Simulation summary

| Crystal | Space group | System | Method | Remark | Result |
|---|---|---|---|---|---|
| the reaction Ru(C2H5)* → Ru* + C2H5* on Ru(0001) | - | - | rev-vdW-DF2 | this method puts whole depositions too far uphill | reaction energy (each species adsorbed separately) 0.07 eV |
| the aqueous oxidation of the Si-H bond of Si(OSiH3)3-H (a cluster model of silicon's native oxide) by HOCl | - | 3 further explicit waters, etchant at 1 mol/L, multistep oxidation | ωB97M-V/C-PCM//B3LYP-D4 | this method missed its lab check | Gibbs energy of the reactant complex relative to the separated reactants (25 °C) 35.1 kJ/mol; Gibbs energy of the intermediate relative to the separated reactants (adduct, 25 °C) 84.7 kJ/mol; Gibbs energy of the second transition state relative to the separated reactants (H-O forms, Si-H breaks and O-Cl breaks, 25 °C) 133.4 kJ/mol; Gibbs energy of the product complex relative to the separated reactants (25 °C) -350.8 kJ/mol |
| HCOO adsorbed on Cu(111) | - | 0.9 nm² cell | RPBE//rev-vdW-DF2 | - | mean formation energy per adsorbate (1.1 per nm², against H2O(g), CH4(g) and H2(g)) 2.17 eV; mean formation energy per adsorbate (2.2 per nm², against H2O(g), CH4(g) and H2(g)) 2.19 eV; mean formation energy per adsorbate (3.3 per nm², against H2O(g), CH4(g) and H2(g)) 2.22 eV; mean formation energy per adsorbate (4.4 per nm², against H2O(g), CH4(g) and H2(g)) 2.19 eV; mean formation energy per adsorbate (5.5 per nm², against H2O(g), CH4(g) and H2(g)) 2.31 eV; mean formation energy per adsorbate (6.7 per nm², against H2O(g), CH4(g) and H2(g)) 2.40 eV |
| β-gallium sesquioxide | - | As replacing Ga, octahedral Ga site, charge +2, no free-carrier scattering, 1e20 defects/cm³, averaged over directions | HSE06 (partly with r²SCAN force constants) + T-matrix and Boltzmann transport | the same calculation in r2SCAN missed its lab check on dopants that give free carriers; the defect's scattering is probably a little low | lattice thermal conductivity at 200 K 24.2 W/(m K); lattice thermal conductivity at 400 K 11.0 W/(m K); lattice thermal conductivity at 600 K 7.28 W/(m K) |
| free-standing (110) slab of tetragonal (P42/nmc) ZrO$_{2}$ with 6 cation layers | - | indexed on a 3.6 × 3.6 × 5.2 Å cell, at -3% biaxial strain, bare | r²SCAN+rVV10 | not checked against measurements; it may have no barrier to the lower form; only metastable | surface energy (mean of both faces, relative to the equally strained crystal) 1.93 J/m2; energy relative to the bulk monoclinic (P21/c) phase without strain 651.0 meV per cation; energy above the lowest structure found for this film 121 meV per cation; magnitude of the difference between its faces' vacuum levels 0.00 eV |
| the gas-phase dissociation nPrSH⁺ → CH3CH2CH2S⁺ (rearranged) + H | - | parent molecule: 1-propanethiol | ωB97M-V//ωB97X-D3(BJ) | not checked against measurements | dissociation energy at 0 K 1.47 eV |
| Ga-doped wurtzite Al$_{0.75}$Sc$_{0.25}$N with Ga on 50% of cation sites | - | stress-free, one quasi-random Ga24Sc12Al12N48 cell | r²SCAN+rVV10 | - | mean Born effective charge of N (perpendicular to c) -2.75 e; mean Born effective charge of N (along c) -2.89 e |
| Al substituting for Sc at the coincidence interface of Al3Sc(111) with Si-terminated 3C-SiC(111) | - | one antisite atom per 1.16 nm², matched at 4:13 surface cells, rotated by 13.9°, SiC strained by 4.1% and 4.1% | PBEsol | not checked against measurements; an idealized interface, with no sites tried inside the SiC | segregation energy from a substitutional site in bulk Al3Sc (negative if bound) (most stable site) -1.21 eV |
| adsorbate-free Mo(110) | - | reaction Et* → CH2=CH2* + H* (ligand's decomposition on a metal; following C2H6 → Et* + H), 1.12 nm² cell | transition-state theory on RPBE//r²SCAN+rVV10 | - | log10 of the rate constant of crossing the barrier in s⁻¹ (100 °C) 10.0; log10 of the rate constant of crossing the barrier in s⁻¹ (200 °C) 10.7; log10 of the rate constant of crossing the barrier in s⁻¹ (300 °C) 11.1; log10 of the rate constant of crossing the barrier in s⁻¹ (400 °C) 11.5 |
| alpha-aluminum(III) oxide | - | Bi replacing Al, with the pure elements as reservoirs | r²SCAN with HSE06 band edges | not checked against measurements | formation energy with Fermi level in mid gap 9.11 eV; most stable charge with Fermi level in mid gap 0.00 e |
| cleavage of the Si–H bond in the Si(GeH$_{3}$)$_{2}$(OH)–H cluster model of SiGe by HF$_{2}$⁻ in aqueous solution | - | 3 further explicit waters, etchant at 1 mol/L, associative path | ωB97M-V/SMD//B3LYP-D4 | this method missed its lab check | gas-phase electronic part of the Gibbs energy barrier at 25 °C -59.8 kJ/mol; continuum solvation part of the Gibbs energy barrier at 25 °C 74.2 kJ/mol; zero-point part of the Gibbs energy barrier at 25 °C 2.4 kJ/mol; thermal enthalpy part of the Gibbs energy barrier at 25 °C -2.3 kJ/mol; entropic (-TΔS) part of the Gibbs energy barrier at 25 °C 58.1 kJ/mol |
| AlMe2Cl adsorbed on Si(111), with one OH on each top Si atom | - | coverage 0.87 per nm², intact | RPA+rSE@PBEsol//r²SCAN+rVV10 | not checked against measurements; an idealized termination; counts from the monomer, though the vapour can be largely dimers | adsorption energy (negative if bound) -1.55 eV |
| gaseous SiMeBr2 | - | name: dibromo(methyl)silicon | ωB97X-D3(BJ) | - | zero-point energy 1.078 eV; lowest harmonic wavenumber 113 cm-1; highest harmonic wavenumber 3167 cm-1 |
| OH adlayer on the Mo/Si-terminated (110) surface of tetragonal MoSi$_{2}$ | - | 1.25 nm² cell | rev-vdW-DF2 | - | work function (0.8 per nm²) 4.37 eV; mean Bader charge per adsorbate (0.8 per nm²) -0.79 e; work function (2.4 per nm²) 4.24 eV; mean Bader charge per adsorbate (2.4 per nm²) -0.79 e; work function (5.6 per nm²) 4.62 eV; mean Bader charge per adsorbate (5.6 per nm²) -0.73 e |
| zinc monoselenide | F$\bar{4}$3m | slip by 1/6[11$\bar{2}$] on the (111) plane, in the glide set, with 2×10²⁰ free holes per cm³ | HSE06 on r²SCAN geometries | not checked against measurements | unstable stacking fault energy (relaxed only along the normal) 666 mJ/m²; fault energy after the whole slip (relaxed only along the normal) 12.5 mJ/m² |
| the gas-phase oxidative addition Ru(tmm)(CO)2 + CH3CH2I → Ru(C2H5)(tmm)I(CO)2 | - | tmm: trimethylenemethane | PW6B95-D3(BJ)//ωB97X-D3(BJ) | the same calculation in ωB97M-V missed its lab check on activation energies; backside and radical paths weren't searched | activation enthalpy at 298 K (from separated reactants, singlet path) 51.5 kJ/mol |